First-principles data

Q: What does DFT-r2SCAN give for Zn2SiO4-II (temperature: 600 K)?
A: The median mean free path of heat-carrying phonons is 33 nm, the median velocity of the phonons responsible for heat conduction is 2.9 km/s and the κ-weighted median phonon relaxation time is 9.9 ps.

Q: What does DFT-r2SCAN give for CuB4O7 (Cmcm) (at 600 K)?
A: The median mean free path of heat-carrying phonons is 32 nm, the median velocity of the phonons responsible for heat conduction is 5.1 km/s and the κ-weighted median phonon relaxation time is 6.9 ps.

Task: estimate the DFT-r2SCAN result for SrAl2S4 (Cccm) (at 300 K).
Answer: median mean free path of heat-carrying phonons 15 nm, median velocity of the phonons responsible for heat conduction 2.9 km/s and κ-weighted median phonon relaxation time 5.1 ps

Q: What does DFT-r2SCAN give for monoclinic Rh2Al9 (P2_1/c) (temperature: 300 K)?
A: The median mean free path of heat-carrying phonons is 24 nm, the median velocity of the phonons responsible for heat conduction is 3.8 km/s and the κ-weighted median phonon relaxation time is 5.8 ps.

Q: What does r2SCAN+rVV10 give for 2H-CrSe2 (temperature: 600 K)?
A: The median mean free path of heat-carrying phonons is 44 nm, the median velocity of the phonons responsible for heat conduction is 2.6 km/s and the κ-weighted median phonon relaxation time is 15 ps.

Task: estimate the DFT-r2SCAN result for tetragonal MgTiNi2Bi2 (I-42d) (temperature: 300 K).
Answer: median mean free path of heat-carrying phonons 62 nm, median velocity of the phonons responsible for heat conduction 2.2 km/s and κ-weighted median phonon relaxation time 24 ps

Q: What does r2SCAN+U give for FeIn(AsO4)2 (I-4m2) (at 300 K)?
A: The median mean free path of heat-carrying phonons is 9.8 nm, the median velocity of the phonons responsible for heat conduction is 2.8 km/s and the κ-weighted median phonon relaxation time is 2.7 ps.

Q: What does DFT-r2SCAN give for rhombohedral RbPt2S3 (R-3m) (temperature: 600 K)?
A: The median mean free path of heat-carrying phonons is 7.0 nm, the median velocity of the phonons responsible for heat conduction is 1.7 km/s and the κ-weighted median phonon relaxation time is 4.4 ps.